CrO2, (001)-oriented film, approximately 7 Å thick; GGA-PBE; largest atomic spin magnetic moment 2.966 Bohr magnetons
(010)-oriented Al4TaTi surface [Amm2], 5.8 Å thick film; GGA-PBE; WF 4.30 eV